Computed values

When the Ba-Pd-Cd compound BaPd2Cd [Pmmn] is calculated with GGA-PBEsol, the average volume per atom is 24.6 Å³/atom.
We ran r²SCAN on Cu_Pt× in Rh-Pt-Cu compound RhPt2Cu5 [I4/mmm] (32 atoms per supercell) and found that its electronic DOS in a window of about ±0.4 eV centered on the Fermi energy is 0.760 states/eV per atom.
We ran r2SCAN+SOC on the (100) surface of LaHf2Ir2 [I4/mmm] (8.9 Å film) and found that its specific surface energy is 1.77 J/m².
When the ordered GaP0.5Sb0.5 (11-20) surface [P3m1] (8.1 Å thick) is calculated with r²SCAN, the specific surface energy is 0.44 J/m².
We ran r²SCAN on a (100)-oriented surface of calcium iron cobalt carbide (CaFeCoC2) [I-4m2] (6.8 Å thick) and found that its VBM depth below vacuum is 4.34 eV.
When a nanosheet of ordered InSbSe1.5Te1.5 [P1] (N = 2 layers) is calculated with rVV10, the energy of cleavage is 0.45 J/m².
When Ba3In2O5Se [P4/mmm] is calculated with HSE06, the average volume per atom is 18.9 Å³/atom.
We ran HSE06 on CuNiAl3 [Cmcm] (remark: doubtful: the cell and its end members may not have kept one structure) and found that its mixing energy relative to Ni2Al3 and Cu2Al3 in the I4/mmm structure is 36.87 meV atom⁻¹.
We ran HSE06 on a nanosheet of ordered In0.25Ga0.75Se and found that its theoretical largest E_g near the Fermi energy is 2.556 eV and its theoretical occupied-unoccupied gap is 2.556 eV.
We ran SevenNet-0 (machine-learned potential) on silver nickel gallium fluoride (Ag2NiGaF8) [Cmmm] and found that its Hill-averaged shear modulus G_H is 10.10 GPa, its polycrystalline Young's modulus (Hill) is 28.68 GPa, its ν_VRH is 0.420, its longitudinal sound velocity v_l (polycrystalline) is 3.882 km/s, its transverse elastic wave velocity in the polycrystal is 1.440 km/s and its θ_D from the mean sound velocity is 201.4 K.
When a (10-10)-oriented surface of calcium copper silicide (CaCu2Si) [R-3m] (3.5 Å thick) is calculated with LDA (remark: doubtful), the work function Φ is 3.53 eV.
When a (100)-oriented surface of Pt-Ag-Zn compound Pt2AgZn2 [P4/mbm] (7.3 Å thick) is calculated with r2SCAN+SOC, the electronic DOS in a window of about ±0.2 eV centered on the Fermi energy is 0.293 states/eV per atom.
When magnesium gold indium germanide (Mg3Au2InGe3) [Cm] is calculated with MACE-MPA-0 (machine-learned potential), the θ_D from the mean sound velocity is 154.8 K.
We ran GGA-PBEsol on the (111) surface of Cs2BiF6 [Fm-3m] (16.1 Å film) and found that its specific surface energy is 0.05 J/m².
We ran r2SCAN+SOC on a (100)-oriented surface of zirconium tantalum carbide (ZrTaC2) [P4/nmm] (9.6 Å thick) and found that its work function Φ is 3.48 eV.
We ran HSE12s on a (11-20)-oriented surface of La-Ni-Cu-Ga compound LaNiCuGa [R3m] (4.2 Å thick) (remark: doubtful: it includes the strain energy of another functional's geometry) and found that its specific surface energy is 1.21 J/m².
We ran HSE06 on bismuth gallium oxide (BiGaO3) [Cm] and found that its a is 5.263 angstrom, its b-axis lattice constant is 5.231 angstrom, its c-axis lattice parameter is 4.794 angstrom, its density is 8.234 g/cm3, its average nearest-neighbor distance is 1.948 angstrom and its average nearest-neighbor distance around Bi (CN = 5) is 2.333 angstrom.
When V_Rh× in rhodium platinum nickel germanide (RhPtNi2Ge2) [P4mm] (24 atoms per supercell) is calculated with r²SCAN, the mean radial displacement of the defect's first coordination shell (positive outward) is -0.013 angstrom and the maximum host-atom displacement is 0.076 angstrom.
We ran PBEsol+DMFT on the (110) surface of Mn2FeAs [F-43m] (4.0 Å film) and found that its largest long-lived d-shell local moment in the paramagnetic state is 3.802 Bohr magnetons and its largest instantaneous d-shell moment m_inst is 3.901 Bohr magnetons.
When Al_Ga in silver cadmium gallium telluride (AgCd2GaTe4) [I-42m] (1 of 4 replaced) is calculated with r²SCAN, the a is 6.469 angstrom, the c-axis lattice parameter is 12.60 angstrom, the average nearest-neighbor distance at the 4-coordinate dopant site is 2.636 angstrom and the volume change per atom is 0.021 %.
When ordered Hg0.5Zn0.5S [Pna2_1] is calculated with GGA-PBEsol, the average volume per atom is 22.0 Å³/atom.
We ran MS1 on the In5NP3As (010) surface [Cm] (8.1 Å thick) and found that its electron affinity is 4.09 eV.
When a (110)-oriented film of Ti-Ta-Mo compound Ti2TaMo3 (~9 Å thick) is calculated with HISS, the electronic DOS in a window of about ±0.2 eV centered on the Fermi energy is 0.701 states/eV per atom.
When TaTe4I [P-1] is calculated with LDA, the theoretical band-gap energy is 0.36 eV.